Computed values

compound  symmetry  case  method  work function φ [eV]
PtAgBi2  P-3m1  (02-21) surface  r²SCAN+rVV10  4.26